Simulation summary

Formula  System  Method  Remark  Gallium-71 quadrupolar coupling C_Q [MHz]
low-density amorphous structure of InGaZnO4 at 5.24 grams per cubic centimetre  Ga atom (bonded to 4 O; 3.27 Å from the defect) at an O vacancy holding one H (charge -1; as H on metal; the missing O was bonded to 1 Ga and 2 Zn; nearest metals Zn at 1.3 Å, Zn at 1.6 Å, Ga at 1.7 Å, In at 3.1 Å and Zn at 3.5 Å)  HSE06 on r²SCAN geometries  such values missed their lab check; a learned potential made the glass; metals trap two of the electrons, and in HSE06 such forms are almost never as stable as charge +1  17.4